According to HSE06, MnZnF4 in No. 18 has a largest single-site spin moment (m_max) of 4.455 μ_B and a configurational energy (Pnc2 ordering taken as zero) of 1.548 meV atom⁻¹.

At the r2SCAN level, Cs2InSb in No. 11 (ε_[010] = +1%, uniaxial) (remark: doubtful) shows a me* of 1.04 m_0.

According to PET-OMat-S (machine-learned potential), LiLa2O3H in No. 71 has an average volume per atom of 12.5 Å^3/atom.

At the PBEsol+DMFT level, C4H14F2CoN2O6 in No. 14 shows a largest long-lived d-shell local moment in the paramagnetic state of 2.898 μ_B and a maximum instantaneous local moment of a d shell of 2.915 μ_B.

According to HSE06, Pd2AuTe6 in No. 162 (67% unlike-species pairs, P-31m ordering) has an electronic density of states near the Fermi level (within about 0.4 eV) of 0.430 states/eV per atom.

According to PBEsol, Ni2AuZn in No. 123 (under an applied pressure of 7.5 GPa) has a dilatation ΔV/V of -3.620 %.

At the HSE06 level, Hg4AgAl3 in No. 123 shows an average volume per atom of 20.3 Å^3/atom.

According to AM05, Ti2FeAuCo2Al2 in No. 115 (biaxially strained by +1.5% in the (001) plane) has a net magnetic moment μ of 0.00 μ_B/atom.

At the r2SCAN level, Y4RuNi3 in No. 139 (biaxially strained by +0.75% in the (001) plane) shows an out-of-plane strain ε⊥ for the (001) orientation of -0.649 %.

According to r2SCAN, Ga4P3Bi in No. 121 has a lattice parameter a of 5.665 Å, a unit-cell edge length c of 11.29 Å, a crystallographic density Dx of 5.322 g/cm3 and a mean nearest-neighbour distance of 2.410 Å.

According to MS2, Pb2AlTaO6 in P4/mmm (remark: doubtful) has a me* of 0.42 m_0.

At the HSE06 level, YRu2Li3 in No. 191 shows an average volume per atom of 16.4 Å^3/atom.

According to HSE12, W5Co in No. 65 has a net magnetic moment μ of 0.42 μ_B/atom.

At the WC level, NpAsSe in No. 129 shows a net magnetic moment μ of 1.20 μ_B/atom.

According to r2SCAN+D3(BJ), TiVPtS6 in No. 8 has a net magnetic moment μ of 0.11 μ_B/atom.

At the MVS level, Mn2GeCl6 in No. 12 (cell parameters taken from Mn2GeBr6) shows a largest single-site spin moment (m_max) of 4.563 μ_B.

According to rVV10, NbPt3S3Se5 in P3m1 has a crystallographic density Dx of 7.556 g/cm3, a mean nearest-neighbour distance of 2.528 Å, a lattice parameter a of 3.675 Å, a unit-cell edge length c of 21.97 Å and an average nearest-neighbor distance at the 6-coordinate Nb site of 2.667 Å.

At the r2SCAN level, Ga2AlB2P5 in No. 160 (29% unlike-species pairs, R3m ordering) shows a ΔE relative to the R3m ordered structure (14% unlike pairs) of 7.985 meV atom⁻¹.

According to PBEsol, ZrTi3B2 in No. 2 (biaxially strained by +1.5% in the (100) plane) has an electronic density of states near the Fermi level (within about 0.4 eV) of 0.796 states/eV per atom, an elastic strain energy of 6.144 meV atom⁻¹ and an average in-plane stress (σxx + σyy)/2 (tensile > 0) of 4.654 GPa.

According to PET-OMAD-S (machine-learned potential), Na3VTe4 in P-43m has a bulk modulus B0 of 6 GPa.

According to PET-OMat-S (machine-learned potential), Sr3As2 in Immm has a bulk modulus B0 of 24 GPa.

According to PBEsol, PdZrF6 in R-3 (at 4.5 GPa) has a reflectivity R(λ = 589 nm) of 5.109 %, a refractive index at 589 nm of 1.584, an optical extinction coefficient at a wavelength of 589 nm of 0.009, a refractive index at 193 nm of 1.547 and an optical extinction coefficient at a wavelength of 193 nm of 0.170.

At the HSE06+D3(BJ) level, Hf4Ni4BiSb3 in No. 11 shows a calculated electronic band gap of 0.00 eV.

At the TPSSh level, K3SbO4 in No. 218 (biaxially strained by -1.5% in the (001) plane) shows a calculated electronic band gap of 4.06 eV.

According to PBEsol, VGe2 in No. 139 has a ΔEf of -0.22 eV per atom.

According to r2SCAN, PuRh3 in No. 221 (biaxially strained by +2.4% in the (111) plane) has a lattice parameter a of 4.002 Å, a crystallographic density Dx of 14.34 g/cm3, a mean nearest-neighbour distance of 2.785 Å, a distance from plutonium to the closest atom in its first coordination shell of 2.785 Å, a maximum distance from Pu to its first-shell neighbors of 2.874 Å and an out-of-plane strain ε⊥ for the (111) orientation of -2.387 %. Experimentally, unstrained PuRh3 (AuCu3 type, Pm-3m) has a = 4.01 Å (polycrystal, 298 K, X-ray powder diffraction).

At the HSE06 level, PbMgSe2 in Pmmn shows a calculated electronic band gap of 1.55 eV.

According to SevenNet-0 (machine-learned potential), Nb2Co in No. 164 (-3% biaxial strain in (0001), no Poisson relaxation) has an elastic strain energy of 38.44 meV atom⁻¹ and an average in-plane stress (σxx + σyy)/2 (tensile > 0) of -13.86 GPa.

At the rev-vdW-DF2 level, N in No. 194 (+2% biaxial strain in (0001), no Poisson relaxation) (remark: doubtful) shows a mh* (harmonic average over directions) of 3.416 m_0.

At the PBEsol level, USn in No. 166 shows a crystallographic density Dx of 13.05 g/cm3, a mean nearest-neighbour distance of 3.081 Å, a lattice parameter a of 3.081 Å, a unit-cell edge length c of 16.57 Å and a min. NN distance for Sn of 3.081 Å.

According to MACE-MPA-0 (machine-learned potential), CuGa2Te4 in C2 has a configurational energy (I-42m ordering taken as zero) of -14.12 meV atom⁻¹.

At the PBEsol level, MnFe3PtCo in No. 25 (remark: doubtful) shows a bulk modulus B0 of 197 GPa.